Calculations on hafnium-site tin in C1 Hf2 N1 in R-3m, rhombohedral (12.5% Sn) with GGA-PBE yield a DOS within ~0.4 eV of EF of 0.280 states/eV per atom.
Calculations on the (100) surface of In3P2Sb in I-4m2 (4.3 Å film) with HSE yield an electron affinity (EA) of 3.34 eV.